DFT results

Q: What does r2SCAN give for Sr3Ni4Zn4(1 1 0) [Immm, No. 71] (no spin)?
A: The surface energy is 0.83 J/m².

Task: estimate the HSE06 with spin-orbit coupling result for In2GeSe [P-4m2, No. 115].
Answer: excess of the least direct gap over the band gap by HSE06 with spin-orbit coupling 0.00 eV and narrowing of HSE06's band gap by spin-orbit coupling 0.06 eV

Q: What does r2SCAN give for TiSn7O16 [Immm, No. 71]?
A: The volume is 11.9 Å³ per atom.

Task: estimate the r2SCAN result for Sc12Co6Ga [Im-3].
Answer: density 4.49 g/cm³, energy above competing phases 63 meV/atom, cohesive energy 4.40 eV/atom and states at Fermi level 0.65 per eV per atom